Simulation summary

## Ba3V2O8(01-12) [R-3m] on a BaMg2Bi2(10-11) [P-3m1] substrate
r2SCAN+rVV10 results
W_sep: 0.704 J/m²
closest atomic contact across the interface: 1.99 Å
interfacial dipole energy: -1.19 eV

## SrPbCdO4 (Pmc21)
DFT-r2SCAN results
bulk modulus B: 121 GPa

## Ca4P2O(001) [I4/mmm]/Si(100) [Fd-3m] junction, fit 3
r2SCAN+rVV10 with HSE06 band edges results
valence band step from Si to Ca4P2O: -0.622 eV
conduction band step from Si to Ca4P2O: 0.298 eV

## Au(100) [Fm-3m] contact on InSe(0001) [P-6m2]
r2SCAN+rVV10 with HSE06 band edges results
remark: this method failed a lab check: a barrier's change between two metals on one substrate
electron Schottky barrier: -0.0215 eV
hole Schottky barrier: 1.12 eV

## Zr3Re3OsBe2 (P4_322, tetragonal), (110) surface plane
DFT-r2SCAN results
γ_surf: 2.68 J/m²

## β-ZrSi (Cmcm)
DFT-PBEsol results
enthalpy of formation: -1.03 eV per atom
expt.: ZrSi (phase not stated): formation enthalpy = -160 kJ/mol

## Ti2GaN (R-3m, rhombohedral)
DFT-r2SCAN results
calculated energy gap: 0.00 eV

## Ir(111) [Fm-3m] on a CuAu3(111) [Pm-3m] substrate
r2SCAN+rVV10 results
W_sep: 3.79 J/m²
closest atomic contact across the interface: 2.70 Å
ΔΦ (Ir relative to CuAu3): 0.367 eV

## CdSeTe (Te content 68.75%)/AlSb heterostructure on CdSe0.6875Te0.3125(110)
HSE06 + SOC results
remark: this method failed a lab check: barrier for electrons
conduction band step from CdSe0.3125Te0.6875 to AlSb: 0.878 eV

## AlN(11-20) [P6_3mc]/Ta3N5(110) [Cmcm] junction
r2SCAN+rVV10 with HSE06 band edges results
valence band step from Ta3N5 to AlN: -0.572 eV
conduction band step from Ta3N5 to AlN: 2.84 eV

## W5O12 (Aem2, orthorhombic)
DFT-r2SCAN results
volume: 11.7 A^3/atom

## ZnTe(001) covered by W
DFT-r2SCAN results
areal energy density of the interface: 2.26 J/m²

## SrBeSiO4 (P4_122, tetragonal)
DFT-r2SCAN results
enthalpy of formation: -3.04 eV per atom

## VIrTe4 homobilayer
r2SCAN+rVV10 results
remark: this method failed a lab check: work of separation
work of separation W_sep: 0.416 J/m²

## AlAs(110) [F-43m]/GaP(110) [F-43m] junction
r2SCAN+rVV10 with HSE06 band edges results
valence band step from GaP to AlAs: 0.0258 eV
conduction band step from GaP to AlAs: -0.207 eV

## Au(111) [Fm-3m] on a CuInO2(01-12) [R-3m] substrate
r2SCAN+rVV10 results
closest atomic contact across the interface: 2.45 Å
interfacial dipole energy: 0.574 eV

## YSi(001) [Cmcm] on a SrO(100) [Fm-3m] substrate
r2SCAN+rVV10 results
closest atomic contact across the interface: 2.22 Å
interfacial dipole energy: 1.95 eV

## Fm-3m MgO(100) on Amm2 KNbO3(100)
r2SCAN+rVV10 with HSE06 band edges results
valence band step from KNbO3 to MgO: 0.868 eV
conduction band step from KNbO3 to MgO: 4.27 eV

## P-6m2 LiPd(10-10) on R3m InSe(0001)
r2SCAN+rVV10 with HSE06 band edges results
remark: this method failed a lab check: a barrier's change between two metals on one substrate
electron Schottky barrier: -0.0906 eV
hole Schottky barrier: 1.21 eV

## amorphous Al0.7Si0.3N1.1 on 4H-SiC
r2SCAN with hybrid band edges results
remark: a learned potential made the glass
valence band step from Al0.7Si0.3N1.1 to 4H-SiC: 0.185 eV

## GaAs(100) [F-43m]/Cu2ZnSnS4(100) [I-4] junction
r2SCAN+rVV10 with HSE06 band edges results
valence band step from Cu2ZnSnS4 to GaAs: 0.372 eV
conduction band step from Cu2ZnSnS4 to GaAs: 0.348 eV

## TaS2(0001) [P6_3/mmc] on a MnGa(001) [P4/mmm] substrate
r2SCAN+rVV10 results
W_sep: 2.49 J/m²
closest atomic contact across the interface: 2.34 Å

## NaCl(110) [Fm-3m] on a Ga2AsP(112) [P-4m2] [zincblende (110)] substrate, fit 3
r2SCAN+rVV10 results
W_sep: 0.700 J/m²
closest atomic contact across the interface: 2.54 Å
interfacial dipole energy: -1.53 eV

## BN(0001) [P6_3/mmc]/CdSe(0001)A [P6_3mc] junction
r2SCAN+rVV10 with HSE06 band edges results
valence band step from CdSe to BN: -1.48 eV
conduction band step from CdSe to BN: 2.58 eV